{"compound": "InGa2P2Sb", "space_group": "I-4m2, #119", "method": "DFT-PBEsol", "remark": "without LO-TO splitting", "highest-frequency Γ mode without LO–TO splitting [cm⁻¹]": 329}